DFT results

Q: What does r2SCAN+rVV10 give for trigonal AlSeBr in No. 156?
A: The average volume per atom is 27.3 Å3/atom.